DFT results

- GaAlP₂ in I4̄2d, ε_biax = -1.5% in the (001) plane: r2SCAN meta-GGA strain normal to the (001) plane 1.351 %
- V₄CrFe in P4/mmm, ε_biax = +1% in the (001) plane: r2SCAN meta-GGA strain normal to the (001) plane -0.734 %
- Ta₃Pd₂ in I4/mmm, ε_biax = -1% in the (001) plane: r2SCAN meta-GGA strain normal to the (001) plane 1.312 %
- Sn₂Ge₂S₃Se in Cm, ε_biax = -2% in the (001) plane: DFT (PBEsol) strain normal to the (001) plane 1.613 %
- ThCr2Si2-type SrCo₂Si₂, ε_biax = -0.5% in the (001) plane: r2SCAN meta-GGA strain normal to the (001) plane 0.704 %
- CoPd₃ in P4/mmm, ε_biax = -2% in the (001) plane: DFT (PBEsol) strain normal to the (001) plane 2.562 %
- La₂FeAlO₆ in I4/m, ε_biax = +3% in the (001) plane: HSE06 hybrid DFT (remark: not the ground state) strain normal to the (001) plane -2.082 %
- RbNa₂SbO₄ in I4̄2m, ε_biax = +1% in the (001) plane: r2SCAN meta-GGA strain normal to the (001) plane -1.123 %
- Sr₃PbSe₄ in P4/mmm, ε_biax = +1% in the (001) plane: r2SCAN meta-GGA strain normal to the (001) plane -0.283 %
- Sc₂ZrIn in P4/mmm, ε_biax = +1% in the (001) plane: r2SCAN meta-GGA strain normal to the (001) plane -1.469 %
- Ga5PAs4 in I-4m2, +1.6% biaxial strain in the (001) plane: HSE06 hybrid DFT strain normal to the (001) plane -1.367 %
- tungsten tetrachloride oxide (WOCl₄) in I4, ε_biax = +1% in the (001) plane: r²SCAN+rVV10 strain normal to the (001) plane -0.209 %
- Mg₅SSe₄ in I4/mmm, ε_biax = +1.5% in the (001) plane: r2SCAN meta-GGA strain normal to the (001) plane -0.866 %
- SnGeO₂ in P4mm, ε_biax = -4.5% in the (001) plane: rVV10 strain normal to the (001) plane 3.807 %
- LaCo₂B₂ in I4/mmm, ε_biax = -1% in the (001) plane: r2SCAN meta-GGA strain normal to the (001) plane 0.860 %
- LaScPt₂Zn in I4̄m2, ε_biax = -1.5% in the (001) plane: r2SCAN meta-GGA strain normal to the (001) plane 1.650 %
- tantalum monophosphide (TaP) in I4₁md, ε_biax = +0.8% in the (001) plane: r2SCAN meta-GGA strain normal to the (001) plane -0.732 %
- FeCoNi₂ in P4/mmm, ε_biax = -2% in the (001) plane: r2SCAN meta-GGA strain normal to the (001) plane 1.919 %
- Zn₂SnSiAs₄ in I4̄2m, ε_biax = +1.6% in the (001) plane: HSE06 hybrid DFT strain normal to the (001) plane -1.517 %
- chalcopyrite zinc tin diarsenide, ε_biax = +0.5% in the (001) plane: HSE06 hybrid DFT strain normal to the (001) plane -0.455 %
- BeO in I4/m, +1.5% biaxial strain in the (001) plane: r2SCAN meta-GGA strain normal to the (001) plane -0.754 %
- Mg₂Cd₃Se₅ in I4̄m2, ε_biax = +0.5% in the (001) plane: r2SCAN meta-GGA strain normal to the (001) plane -0.743 %
- GeSiC2 in P-4m2, +2% biaxial strain in the (001) plane: r2SCAN meta-GGA strain normal to the (001) plane -1.353 %
- Ca₂SSe in P4/mmm, ε_biax = -0.75% in the (001) plane: r2SCAN meta-GGA strain normal to the (001) plane 0.258 %
- Ni₈Sn in I4/mmm, ε_biax = -3% in the (001) plane: r2SCAN meta-GGA strain normal to the (001) plane 3.385 %
- VNi₆Bi in P4/mmm, ε_biax = -1% in the (001) plane: r2SCAN meta-GGA strain normal to the (001) plane 1.226 %
- Cd₃HgTl₄Cl₄ in I4̄2m, ε_biax = +2.4% in the (001) plane: r2SCAN meta-GGA strain normal to the (001) plane -1.973 %
- AgBiF4 in I41/amd, +0.8% biaxial strain in the (001) plane: HSE06 hybrid DFT strain normal to the (001) plane -0.652 %
- InGaAsSb in P4mm, ε_biax = +1.5% in the (001) plane: r2SCAN meta-GGA strain normal to the (001) plane -0.887 %
- MnFe₂Ni in I4/mmm, ε_biax = -1% in the (001) plane: DFT (PBEsol) (remark: doubtful) strain normal to the (001) plane 0.964 %
- SnSi₇ in I4̄2m, ε_biax = -2% in the (001) plane: r2SCAN meta-GGA strain normal to the (001) plane 1.514 %
- TiGeO₄ in I4̄m2, ε_biax = +2% in the (001) plane: r2SCAN meta-GGA strain normal to the (001) plane -2.157 %